Simulation summary

Si (Fd-3m), substitutional In on the Si site at a perfect 60° dislocation, Burgers vector 1/2⟨110⟩, line along ⟨110⟩, glide plane (111), core structure: glide set, with a 5/7 ring and its core atoms paired along the line, one defect per 15.4 Å of line; r2SCAN (remark: not checked against measurements); charge transition level ε(0/-1) in the bulk, relative to the VBM: 0.07 eV
SiC (P63mc), V on Si's site at the Si core of the basal 30° Shockley partial, 4H polytype, Burgers vector 1/3⟨1-100⟩, line along ⟨11-20⟩, glide plane (0001), core structure: glide set, with its core atoms paired along the line, one defect per 12.3 Å of line; r2SCAN (remark: not checked against measurements); core-site defect level (+1/0) above bulk E_v: 0.80 eV; core-site defect level (0/-1) above bulk E_v: 1.71 eV; charge transition level ε(+1/0) in the bulk, relative to the VBM: 0.98 eV; charge transition level ε(0/-1) in the bulk, relative to the VBM: 1.76 eV
GaAs (F-43m), C on As's site at the Ga core of the Lomer edge dislocation, Burgers vector 1/2⟨110⟩, line along ⟨110⟩, glide plane (001), core structure: 5/7 ring, one defect per 16.0 Å of line; r2SCAN (remark: not checked against measurements; includes the potential of a charged line, which depends on the cell; the crystal between the cell's cores is strongly sheared); core-site defect level (+1/-1) above bulk E_v: 0.31 eV
GaN (P6₃mc), N-site P at an a+c mixed threading dislocation (TMD), b = (1/3)⟨11-23⟩, u = [0001], gliding on (1-100), lowest-energy core of those found, linear defect density 1/(10.4 Å); r2SCAN (remark: not checked against measurements); core-site defect level (+2/+1) above bulk E_v: 0.86 eV; core-site defect level (+1/0) above bulk E_v: 0.87 eV